DFT results

When Sn2Si4C5Ge in P3m1 (+2.4% biaxial strain in the (10-10) plane) is calculated with SevenNet-0 (machine-learned potential), the strain energy per atom is 12.63 meV per atom and the average in-plane normal stress (+ tensile, − compressive) is 5.944 GPa.
We ran PET-MAD-S 1.6 (machine-learned potential) on BaSrZr2O6 in P4/mmm (-0.75% biaxial strain in the (001) plane) and found that its strain energy per atom is 1.880 meV per atom and its average in-plane normal stress (+ tensile, − compressive) is -2.821 GPa.
We ran GFN1-xTB (tight binding) on SnSi7 in P-43m (+1% uniaxial strain along [110]) and found that its computed Eg is 0.00 eV.
When Zr4W3N7 in C2/m (on the lattice of Zr4Nb3N7) is calculated with GGA-PBEsol, the DOS near EF (about ±0.4 eV) is 0.272 states/eV per atom.
When GaAlAsSb in P3m1 (-0.8% biaxial strain in the (0001) plane) is calculated with GGA-PBE, the lowest zone-centre optic mode frequency (negative when imaginary) is 49.71 1/cm.
When Mg2CdZn5O8 in R3m (-0.75% biaxial strain in the (0001) plane) is calculated with GGA-PBE, the (0001) out-of-plane strain is 0.561 %.
We ran GGA-PBEsol on Ti3P2S3 in P-62m and found that its ρ_calc is 3.864 g/cc, its average nearest-neighbor distance ⟨dNN⟩ is 2.415 Å, its a-axis lattice constant is 6.716 Å, its cell length c is 3.320 Å and its average of the 7 shortest interatomic distances from the Ti site is 2.515 Å.
We ran r2SCAN+D3(BJ)-ATM on Sn3ZnO4 in P-1 and found that its electron effective mass is 0.45 mₑ.
We ran PET-OMat-S (machine-learned potential) on L11 NiCu and found that its volume per atom is 11.2 A^3/atom.
We ran PET-OMat-S (machine-learned potential) on Cd3Zn2S4Se in R3m and found that its Hill shear modulus is 20.97 GPa, its VRH Young's modulus is 55.79 GPa, its elastic constant C11 is 83.99 GPa, its elastic constant C12 is 38.09 GPa, its elastic constant C13 is 36.58 GPa and its elastic constant C33 is 105.0 GPa.
When CuO in P4/nmm is calculated with rev-vdW-DF2, the DOS near EF (about ±0.4 eV) is 0.483 states/eV per atom and the ω_max(Γ) of the simulation cell is 582.3 1/cm.
When CuNiSeTe in R3m (at 8 GPa) is calculated with GGA-PBEsol, the relative volume change is -6.324 %.